Calculated properties

Zr<sub>3</sub>Si (space group P4<sub>2</sub>/n, No. 86), (110) face, 7.7 Å slab by DFT-PBEsol => average DOS within approximately ±0.2 eV of the Fermi level 1.062 states/eV per atom